PBE gives WGeSi (I4mm) an enthalpy of formation of -0.11 eV/atom.
PW91 gives InGa₃PBiSb₂ (Cm) (remark: doubtful: it includes the strain energy of another functional's geometry) an enthalpy of formation of -0.11 eV/atom.
MACE-MPA-0 (machine-learned potential) gives HfMoN₂ (P6̄m2) an enthalpy of formation of -0.93 eV/atom.
LDA gives ordered InSe₀.₅S₀.₅ (P3̄m1) an enthalpy of formation of -0.57 eV/atom.